{"compound": "an interstitial N2 molecule in amorphous InGaZnO4 of low density (5.24 g/cm³)", "system": "mean over sites beside voids", "method": "r²SCAN + transition-state theory", "remark": "a learned potential made the glass; not checked against measurements; a lower hop is often missed; one hop doesn't show how mobile it is", "log10 of the lowest-barrier hop's rate per second (charge 0, N2 moves to another place, at 100 °C)": -11.2, "log10 of the lowest-barrier hop's rate per second (charge 0, N2 moves to another place, at 250 °C)": -4.7, "log10 of the lowest-barrier hop's rate per second (charge 0, N2 moves to another place, at 400 °C)": -1.0}